crystal, space group, theory, remark, ΔH_f [eV/atom]
CaSrBaB2O6, "Cm, No. 8", r2SCAN+D3(BJ), -, -3.1
In3AsSb2, P63mc, r2SCAN+SOC, doubtful: it includes the strain energy of another functional's geometry, -0.3